Calculated properties

W (tungsten) in Im-3m, isolated 1.12 nm thick (110) slab, 5 atomic planes, ordered array of 7 O adatoms per nm² on the upper surface | RPBE on rescaled r2SCAN geometries (remark: not checked against measurements) | adsorption energy per O atom relative to ½ O2 (negative = bound, no ZPE) -3.82 eV
TiSi2 (titanium disilicide) in Fddd, isolated 0.62 nm thick (010) slab, 9-atomic-layer slab, a shortest and c longest, Si termination on both sides, each cut 0.72 Å above the next Ti plane, ordered O overlayer adsorbed on the top side at a coverage of 4.9 atoms nm⁻² | RPBE on rescaled r2SCAN geometries (remark: not checked against measurements) | adsorption energy per O atom relative to ½ O2 (negative = bound, no ZPE) -3.62 eV